First-principles data

1. rhombohedral Sc2Zn2O5 in R3m: DFT (r2SCAN) total magnetic moment per atom 0.00 μB per atom
2. monoclinic BeP2 in C2/c: hybrid DFT (HSE06) total magnetic moment per atom 0.00 μB per atom
3. rhombohedral AlZn3Zr2 in R-3m: DFT (PBEsol) (remark: the magnetic order is undecided) total magnetic moment per atom 0.10 μB per atom
4. Th5Ge4Te in Immm: r2SCAN+rVV10 total magnetic moment per atom 0.00 μB per atom